Calculated properties

Formula & Space group & System & Method & Remark & Total spin moment m$_{s}$ of the cell [μ_B] & Maximum site-projected spin moment [μ_B] \\
\hline
ordered Ge$_{0.5}$Si$_{2.5}$N$_{4}$ & Pm & O-on-N substitution (site 1 of 8), 12.5% O-doped & r2SCAN+D3(BJ) & - & 1 & 0.336 \\
Al$_{2}$GaInN$_{4}$ & P$\bar{4}$2m, No. 111 & Sn$_\text{In}$ center, 1 of 4 replaced & PBEsol & doubtful & 0.312 & 0.017 \\